Computed values

Calculations on the reaction HCOOH* → HCOO* + H* on Rh(111) precovered with 1.3 hfac per nm² (1.57 nm² cell, hfac: hexafluoroacetylacetonate) with harmonic transition-state theory on rev-vdW-DF2 (remark: this method missed its lab check on clean surfaces' barriers) yield a log10(kf/s⁻¹) at 200 °C of 9.9, a log10(kf/s⁻¹) at 300 °C of 10.5, a log10(kf/s⁻¹) at 400 °C of 10.9 and a lg(k_rev/s⁻¹) at 300 °C, site-normalised, unit coverages of 5.1.